Calculated properties

With HSE06, we obtain for a N_C center in Ni6In2C (space group P4/mmm) (1-in-4 replacement) a density of states within about 0.4 eV of the Fermi energy of 0.433 states/eV per atom.

Calculations on Mg2CeSi2 (space group P4/mmm) with v2-sregTM yield a density of states within about 0.4 eV of the Fermi energy of 1.032 states/eV per atom, a spin polarization near the Fermi level of 53.94 % and a max. atomic spin moment ms of 0.741 Bohr magnetons.

Calculations on a neutral Ge_i center in Ge6Si5C3 (space group Cm) (28-atom simulation cell) with LDA yield a density of states within about 0.4 eV of the Fermi energy of 0.131 states/eV per atom.

With r²SCAN, we obtain for LaPd6Sb (space group P4/mmm) a density of states within about 0.4 eV of the Fermi energy of 0.358 states/eV per atom.

Calculations on a Pb_Ta center in TaNbRu4Co2 (space group Pmm2) (1-in-4 replacement) with r²SCAN+rVV10 yield a density of states within about 0.4 eV of the Fermi energy of 1.071 states/eV per atom.

Calculations on H substituting for N in Ti2AlN (space group P63/mmc) (1 in 8) with MGGAC yield a density of states within about 0.4 eV of the Fermi energy of 0.473 states/eV per atom.

Calculations on a Se_P center (next to 3 Nb and 3 Ti) in TiNb3C2P2 (space group P3m1) (1-in-8 replacement) with r²SCAN+SOC yield a density of states within about 0.4 eV of the Fermi energy of 0.303 states/eV per atom.

With r²SCAN, we obtain for a neutral Ag_Au center in Pd6AuAg (space group P4/mmm) (32-atom simulation cell) a density of states within about 0.4 eV of the Fermi energy of 1.030 states/eV per atom.

With PBEsol, we obtain for a Cu_Fe center in FeCo5 (space group P-62m) (1-in-6 replacement) a density of states within about 0.4 eV of the Fermi energy of 1.147 states/eV per atom, a spin polarization near the Fermi level of -37.93 %, a total spin magnetic moment of the cell of 59.6 Bohr magnetons and a max. atomic spin moment ms of 2.471 Bohr magnetons.

With AM05, we obtain for an Al_Zn center (site 2 of 2) in Pd12Zn3Bi (space group P4/mmm) (1-in-6 replacement) a density of states within about 0.4 eV of the Fermi energy of 0.755 states/eV per atom.

With r²SCAN-L, we obtain for pyrochlore In2Ir2O7 a density of states within about 0.4 eV of the Fermi energy of 0.678 states/eV per atom.

With LDA, we obtain for an Ir_Cu center in infinite-layer CaCuO2 (1-in-8 replacement) a density of states within about 0.4 eV of the Fermi energy of 0.285 states/eV per atom, a spin polarization near the Fermi level of -17.28 %, a total spin magnetic moment of the cell of 1.958 Bohr magnetons and a max. atomic spin moment ms of 0.985 Bohr magnetons.

Calculations on a Zr_Yb center in YbPdPb (space group P-62m) (1-in-9 replacement) with HSE06 (remark: doubtful) yield a density of states within about 0.4 eV of the Fermi energy of 0.424 states/eV per atom.

With HSE06, we obtain for a neutral Cu_Al center (site 1 of 4) in Co3Cu3Al8 (space group P-1) (28-atom simulation cell) a density of states within about 0.4 eV of the Fermi energy of 0.283 states/eV per atom.

With LDA, we obtain for Y6BiSe5 (space group C2/m) a density of states within about 0.4 eV of the Fermi energy of 0.469 states/eV per atom.

Calculations on a Bi_Ag center in Co2AgS4 (space group I4_1/amd) (1-in-4 replacement) with HSE06 yield a density of states within about 0.4 eV of the Fermi energy of 0.207 states/eV per atom.

With WC, we obtain for Y3AlN (space group Pm-3m) a density of states within about 0.4 eV of the Fermi energy of 0.391 states/eV per atom.

With r²SCAN, we obtain for Si substituting for C in Zr3AlC2 MAX phase (space group P63/mmc) (1 in 16) a density of states within about 0.4 eV of the Fermi energy of 0.278 states/eV per atom.

Calculations on a Hg_Al center (14-fold site) in ScTiCu4Al2 (space group P4/mmm) (1-in-8 replacement) with r²SCAN yield a density of states within about 0.4 eV of the Fermi energy of 0.325 states/eV per atom.

With PBEsol, we obtain for Sc substituting for Y in YPdZn (space group P31m) (1 in 9) a density of states within about 0.4 eV of the Fermi energy of 0.653 states/eV per atom.

With LDA, we obtain for Mo3SnS4Se4 (space group P3m1) a density of states within about 0.4 eV of the Fermi energy of 0.168 states/eV per atom.

With r²SCAN+SOC, we obtain for an Ag_Cu center in Mo6IrCu (space group Pm-3) (1-in-4 replacement) a density of states within about 0.4 eV of the Fermi energy of 0.931 states/eV per atom.

Calculations on a Ta_Zr center (15-fold site) in Zr5Ge3 (space group P6_3/mcm) (10% Ta doping) with r²SCAN yield a density of states within about 0.4 eV of the Fermi energy of 0.554 states/eV per atom.

With PBEsol, we obtain for a Sb_Sn center (8-fold site) in BaPtSn3 (space group I4mm) (1-in-15 replacement) a density of states within about 0.4 eV of the Fermi energy of 0.338 states/eV per atom.